First-principles data

With PET-OMat-S (machine-learned potential), we obtain for ordered Ni₄Zn₀.₅Hg₂.₅Ge (#38) (remark: doubtful: the cell and its end members may not have kept one structure) a mixing enthalpy with respect to I4/mmm Ni₄Zn₃Ge and I4/mmm Ni₄Hg₃Ge of 25.37 meV/atom.